tetragonal AuBr6Cs2Cu (space group I4/mmm, #139), (100) facet, 15.1 Å thin film / r2SCAN+rVV10 (remark: doubtful: it includes the strain energy of another functional's geometry) / surface energy per unit area: 0.21 J m⁻²
tetragonal RhTi2W (space group P4/mmm, #123), (110) facet, 6.6 Å thin film / r2SCAN / surface energy per unit area: 2.68 J m⁻²